DFT results

Task: estimate the HSE06 on r2SCAN geometries result for an O atom (bonded to 2 Ga and 1 Zn; 3.31 Å from the defect) at interstitial H (charge +1; as a hydroxyl; nearest metals Ga at 2.4 Å, Ga at 2.5 Å, In at 2.5 Å, In at 2.6 Å and Zn at 3.3 Å) in amorphous InGaZnO4 (remark: such values missed their lab check; a learned potential made the glass).
Answer: ¹⁷O NMR quadrupolar coupling parameter C_Q 5.83 MHz